Computed values

PbZrN2 (space group R-3m, No. 166) / HSE06 / bulk modulus B 163 GPa
BaYO6I (space group P312, No. 149) / r²SCAN / bulk modulus B 79 GPa